Computed values

Within PBEsol, Ni substituting for Ir in La2Ir3Ga [R-3m] (1 in 12) is found to have a density of states within about 0.4 eV of the Fermi level of 0.567 states/eV per atom. Within HSE06, Cu at the Pd position (14-fold site) in In$_3$AuPd$_5$ [P6$_3$/mcm, hexagonal] (site fraction 1/20) is found to have a density of states within about 0.4 eV of the Fermi level of 0.288 states/eV per atom. Within HSE06, a 2D form of CaO$_4$Cl$_2$ is found to have an ionization energy of 5.86 eV. A neutral native La interstitial in Ag$_3$PdLa$_4$ [Pmm2, orthorhombic] (32-atom supercell, elemental reference states) was studied in HSE06 (remark: doubtful: it includes the strain energy of another functional's geometry), where its formation energy equals 1.77 eV. Within rev-vdW-DF2, SnTaZr$_2$Se$_8$ [Pm, monoclinic] is found to have a calculated band gap of 0.00 eV. AlFe$_4$Hf$_5$ [P4/mmm, tetragonal] was studied in PBEsol, where its elastic constant C33 equals 202.2 GPa, its elastic constant C44 equals 66.45 GPa, its largest spin moment on one atom equals 0.645 μB, its Poisson's ratio (Hill average) equals 0.331, its longitudinal speed of sound in a polycrystal equals 4.480 km/s and its transverse speed of sound in a polycrystal equals 2.251 km/s. P at the N position (site 2 of 3) in Ti$_8$N$_4$O [P$\bar{4}$m2, tetragonal] (site fraction 1/8) was studied in rMS-RPBEl (remark: doubtful: it includes the strain energy of another functional's geometry), where its substitution energy equals 3.21 eV. Within r2SCAN, the (001) surface of Au5Sn4 [I4/m] (6.1 Å film) (remark: doubtful: the k-mesh, or the interpolation on it, may be too coarse) is found to have a density of states within about 0.2 eV of the Fermi level of 0.318 states/eV per atom. AgPd$_3$Hf$_2$ [P4mm, tetragonal] was studied in PET-OMat-S (machine-learned potential), where its shear modulus (Hill average) equals 48.17 GPa, its Young's modulus (Hill average) equals 129.9 GPa, its elastic constant C11 equals 177.0 GPa, its elastic constant C12 equals 148.0 GPa, its elastic constant C13 equals 101.4 GPa and its elastic constant C33 equals 227.9 GPa. Within HSE06, Al$_2$Ni$_4$Hf$_4$SbAs [I$\bar{4}$, tetragonal] is found to have an elastic Debye temperature of 384.4 K. Within r2SCAN, the (10$\bar{1}$0) face of Al$_3$CuY$_3$Si$_2$ [P$\bar{6}$2m, hexagonal] (slab thickness = 11.9 Å) is found to have a surface energy of 1.25 J/m2. A neutral Se vacancy (next to 1 Mo and 2 V) in Mo3VS6Se2 [Pm] (24-atom cell, from the pure elements) was studied in PET-OMAD-S (machine-learned potential) (remark: doubtful: it includes the strain energy of another functional's geometry), where its formation energy equals 2.33 eV. The (001) face of Pd$_3$K$_2$Te$_4$ [Fmmm, orthorhombic] (slab thickness = 20.2 Å) was studied in HSEsol, where its calculated band gap equals 0.93 eV. W$_{11}$MoTa$_{24}$ [Cm, monoclinic] was studied in PBEsol, where its density of states within about 0.4 eV of the Fermi level equals 0.911 states/eV per atom. Pd at the Rh position (next to 1 As, 2 Rh and 5 Sn) in Sn$_3$Rh$_4$As [Pm, monoclinic] (site fraction 1/16) was studied in PBEsol, where its substitution energy equals -0.27 eV. Within r2SCAN, the (010) face of Al$_6$Cu$_2$NiPt [Cm, monoclinic] (slab thickness = 6.2 Å) is found to have a density of states within about 0.2 eV of the Fermi level of 0.373 states/eV per atom.